Calculated properties

[ωB97M-V//ωB97X-D3(BJ)] the gas-phase protolysis Ru(C2H5)Cp(CO)2 + PH3 → Ru(PH2)Cp(CO)2 + C2H6 (remark: this method missed its lab check on activation energies; part of the path wasn't followed, so the barrier may be higher): H(TS) − H(separated reactants) at 298 K on the singlet (S = 0) surface = 197.1 kJ/mol
[PBE0-D3(BJ)//ωB97X-D3(BJ)] the gas-phase ligand exchange SiBr(CH3)3 + Al(CH3)3 → Si(CH3)4 + Al(CH3)2Br (remark: not checked against measurements): H(TS) − H(separated reactants) at 298 K on the singlet (S = 0) surface = 83.4 kJ/mol
[PW6B95-D3(BJ)//ωB97X-D3(BJ)] gas-phase protolysis NbH3Cp2 + HI → NbH2Cp2I + H2 (remark: the same calculation in ωB97M-V missed its lab check on activation energies): H(TS) − H(separated reactants) at 298 K on the singlet (S = 0) surface = 28.4 kJ/mol
[PBE0-D3(BJ)//ωB97X-D3(BJ)] the gas-phase protolysis SiHCl3 + CH3CH2OH → SiCl3OCH2CH3 + H2 (remark: the same calculation in ωB97M-V missed its lab check on activation energies): H(TS) − H(separated reactants) at 298 K on the singlet (S = 0) surface = 101.1 kJ/mol
[r2SCAN-D4//ωB97X-D3(BJ)] the gas-phase protolysis HfI4 + PH3 → Hf(PH2)I3 + HI (remark: the same calculation in ωB97M-V missed its lab check on activation energies): H(TS) − H(separated reactants) at 298 K on the singlet (S = 0) surface = 127.6 kJ/mol
[PBE0-D3(BJ)//ωB97X-D3(BJ)] gas-phase abstraction Ir(EtCp)(CO)2 + O → Ir(cyclo[C(CHCH3)CHCHCHCH])(CO)2 + OH (remark: the same calculation in ωB97M-V missed its lab check on activation energies): 298 K activation enthalpy for the triplet channel measured from the separated-reactant asymptote = -46.0 kJ/mol
[ωB97M-V//ωB97X-D3(BJ)] gas-phase protolysis Ni(CH2CHCH2)Cp + CH3C(O)OH → Ni(CH3C(O)O)Cp + CH3CHCH2 (remark: this method missed its lab check on activation energies; spin-contaminated; part of the path wasn't followed, so the barrier may be higher): H(TS) − H(separated reactants) at 298 K on the singlet (S = 0) surface = 70.4 kJ/mol
[PBE0-D3(BJ)//ωB97X-D3(BJ)] the gas-phase protolysis Rh(hfac)(CO)2 + HCl → RhCl(CO)2 + Hhfac, Hhfac: hexafluoroacetylacetone (enol), hfac: hexafluoroacetylacetonate (remark: the same calculation in ωB97M-V missed its lab check on activation energies; the saddle lies below the separated products): H(TS) − H(separated reactants) at 298 K on the singlet (S = 0) surface = 52.1 kJ/mol
[r2SCAN-D4//ωB97X-D3(BJ)] SiBr4 + CH3CH2OH → SiBr3OCH2CH3 + HBr (gas-phase protonolysis) (remark: the same calculation in ωB97M-V missed its lab check on activation energies; part of the path wasn't followed, so the barrier may be higher): H(TS) − H(separated reactants) at 298 K on the singlet (S = 0) surface = 44.3 kJ/mol
[r2SCAN-D4//ωB97X-D3(BJ)] gas-phase protolysis Ta((CH3)3CN)(N(CH3)2)3 + (CH3)3CNH2 → Ta((CH3)3CNH)((CH3)3CN)(N(CH3)2)2 + HN(CH3)2 (remark: the same calculation in ωB97M-V missed its lab check on activation energies): H(TS) − H(separated reactants) at 298 K on the singlet (S = 0) surface = 6.7 kJ/mol
[ωB97M-V//ωB97X-D3(BJ)] gas-phase reaction Si(CH3)3(OCH3) + SiCl(OSiH3)3 → SiCl(CH3)3 + Si(OCH3)(OSiH3)3, second reactant: a molecular model of a chloride; surface modeled: silica (remark: not checked against measurements; part of the path wasn't followed, so the barrier may be higher; a lower saddle may exist): H(TS) − H(separated reactants) at 298 K on the singlet (S = 0) surface = 92.3 kJ/mol
[r2SCAN-D4//ωB97X-D3(BJ)] BBr2Cl + HCl → BBrCl2 + HBr (gas-phase protonolysis) (remark: the same calculation in ωB97M-V missed its lab check on activation energies): H(TS) − H(separated reactants) at 298 K on the singlet (S = 0) surface = 65.1 kJ/mol
[ωB97M-V//ωB97X-D3(BJ)] gas-phase ligand exchange Ti(CH3)2Cp2 + AlCl3 → Ti(CH3)Cp2Cl + Al(CH3)Cl2 (remark: not checked against measurements; the saddle lies below the separated products): H(TS) − H(separated reactants) at 298 K on the singlet (S = 0) surface = -60.5 kJ/mol
[CCSD(T)//ωB97X-D3(BJ)] WH3Cl3 + H2 → WH4Cl2 + HCl (gas-phase protonolysis) (remark: the same calculation in ωB97M-V missed its lab check on activation energies; a lower saddle may exist; its basis overbinds saddles with such heavy atoms, so the barrier is probably too low): H(TS) − H(separated reactants) at 298 K on the singlet (S = 0) surface = 124.9 kJ/mol
[PW6B95-D3(BJ)//ωB97X-D3(BJ)] gas-phase protonolysis of (MeCp)Rh(chd) by CH3SH, giving Rh(CH3S)(chd) and MeCpH, MeCpH: 1-methylcyclopentadiene, chd: 1,3-cyclohexadiene (remark: the same calculation in ωB97M-V missed its lab check on activation energies; the saddle lies below the separated products; part of the path wasn't followed, so the barrier may be higher): H(TS) − H(separated reactants) at 298 K on the singlet (S = 0) surface = 84.8 kJ/mol
[ωB97M-V//ωB97X-D3(BJ)] gas-phase protolysis Ru(acac)3 + HI → Ru(acac)2I + Hacac, Hacac: acetylacetone (enol), acac: acetylacetonate (remark: this method missed its lab check on activation energies): H(TS) − H(separated reactants) at 298 K on the doublet (S = 1/2) surface = 56.0 kJ/mol
[r2SCAN-D4//ωB97X-D3(BJ)] gas-phase ligand exchange between SnCl2 and SiH2Cl2 to form SnHCl and SiHCl3 (remark: not checked against measurements; the saddle lies below the separated products): H(TS) − H(separated reactants) at 298 K on the singlet (S = 0) surface = 49.0 kJ/mol
[PW6B95-D3(BJ)//ωB97X-D3(BJ)] gas-phase reaction MoH2Cp2 + Si(NH2)(OSiH3)3 → MoH(NH2)Cp2 + SiH(OSiH3)3, second reactant: a molecular model of an amino group on oxide; surface modeled: silicon oxynitride (remark: not checked against measurements; part of the path wasn't followed, so the barrier may be higher): H(TS) − H(separated reactants) at 298 K on the singlet (S = 0) surface = 167.9 kJ/mol
[r2SCAN-D4//ωB97X-D3(BJ)] B(CH3)3 + SiH3N(CH3)2 → B(CH3)2(N(CH3)2) + SiH3CH3 (ligand exchange, gas phase) (remark: not checked against measurements): H(TS) − H(separated reactants) at 298 K on the singlet (S = 0) surface = 82.1 kJ/mol
[PW6B95-D3(BJ)//ωB97X-D3(BJ)] protolytic ligand substitution of RuCl4(g) with HN(CH3)2(g) that produces Ru(N(CH3)2)Cl3(g) and releases HCl(g) (remark: the same calculation in ωB97M-V missed its lab check on activation energies; a ground state's spin is unsure): H(TS) − H(separated reactants) at 298 K on the singlet (S = 0) surface = 13.7 kJ/mol
[ωB97M-V//ωB97X-D3(BJ)] gas-phase oxygen transfer WCp2 + N2O → WOCp2 + N2 (remark: this method missed its lab check on activation energies; spin-contaminated; strong spin-orbit coupling is left out; a far lower saddle may exist): H(TS) − H(separated reactants) at 298 K on the singlet (S = 0) surface = 46.7 kJ/mol
[r2SCAN-D4//ωB97X-D3(BJ)] gas-phase ligand exchange Ru(CH3)Cp(CO)2 + AlCl3 → RuCpCl(CO)2 + Al(CH3)Cl2 (remark: not checked against measurements; the saddle lies below the separated products): H(TS) − H(separated reactants) at 298 K on the singlet (S = 0) surface = 43.6 kJ/mol
[ωB97M-V//ωB97X-D3(BJ)] gas-phase ligand exchange between Ti(CH3)Cl3 and SiH2Cl2 to form TiHCl3 and SiHCl2CH3 (remark: not checked against measurements): H(TS) − H(separated reactants) at 298 K on the singlet (S = 0) surface = 111.8 kJ/mol
[PBE0-D3(BJ)//ωB97X-D3(BJ)] the gas-phase ligand exchange HfH(CH3O)3 + SiH4 → HfH2(CH3O)2 + SiH3OCH3 (remark: not checked against measurements; the saddle lies below the separated products): H(TS) − H(separated reactants) at 298 K on the singlet (S = 0) surface = 43.3 kJ/mol
[PW6B95-D3(BJ)//ωB97X-D3(BJ)] gas-phase protolysis Rh(EtCp)(chd) + HBr → Rh(chd)Br + EtCpH, EtCpH: 1-ethylcyclopentadiene, chd: 1,3-cyclohexadiene (remark: the same calculation in ωB97M-V missed its lab check on activation energies; the saddle lies below the separated products): H(TS) − H(separated reactants) at 298 K on the singlet (S = 0) surface = 54.5 kJ/mol
[ωB97M-V//ωB97X-D3(BJ)] vapor-phase protolysis RuOF4 + (CH3)3CNH2 -> RuO((CH3)3CNH)F3 + HF (remark: this method missed its lab check on activation energies): H(TS) − H(separated reactants) at 298 K on the singlet (S = 0) surface = -52.4 kJ/mol
[CCSD(T)//PBE0-D3(BJ)] gas-phase reaction NiF2 + H2 → NiHF + HF (remark: not checked against measurements; the saddle lies below the separated products; the program warned about an electronic state; oxidative addition wasn't searched): apparent enthalpy barrier of the single step at 298 K, relative to infinitely separated reactants = 87.1 kJ/mol
[PBE0-D3(BJ)//ωB97X-D3(BJ)] the gas-phase protolysis Rh(MeCp)(chd) + HBr → Rh(chd)Br + MeCpH, MeCpH: 1-methylcyclopentadiene, chd: 1,3-cyclohexadiene (remark: the same calculation in ωB97M-V missed its lab check on activation energies; the saddle lies below the separated products; a lower saddle may exist): H(TS) − H(separated reactants) at 298 K on the singlet (S = 0) surface = 48.5 kJ/mol
[ωB97M-V//ωB97X-D3(BJ)] gas-phase protolysis Mo(N(CH3)2)4 + (CH3)3CNH2 → Mo((CH3)3CNH)(N(CH3)2)3 + HN(CH3)2 (remark: this method missed its lab check on activation energies; part of the path wasn't followed, so the barrier may be higher): H(TS) − H(separated reactants) at 298 K on the singlet (S = 0) surface = 71.7 kJ/mol
[ωB97M-V//ωB97X-D3(BJ)] gas-phase Rh(Me-amd)(CO)2 + NH2 -> Rh(CH3NC(CH3)NCH2)(CO)2 + NH3, Me-amd: N,N'-dimethylacetamidinate (remark: this method missed its lab check on activation energies): H(TS) − H(separated reactants) at 298 K on the doublet (S = 1/2) surface = -13.4 kJ/mol
[PW6B95-D3(BJ)//ωB97X-D3(BJ)] Hf(OH)2I2 + H2O → Hf(OH)3I + HI (gas-phase protonolysis) (remark: the same calculation in ωB97M-V missed its lab check on activation energies): H(TS) − H(separated reactants) at 298 K on the singlet (S = 0) surface = 23.4 kJ/mol
[PW6B95-D3(BJ)//ωB97X-D3(BJ)] gas-phase protolysis Cu(hfac)(cod) + HI → Cu(cod)I + Hhfac, Hhfac: hexafluoroacetylacetone (enol), cod: 1,5-cyclooctadiene, hfac: hexafluoroacetylacetonate (remark: the same calculation in ωB97M-V missed its lab check on activation energies): H(TS) − H(separated reactants) at 298 K on the singlet (S = 0) surface = 5.1 kJ/mol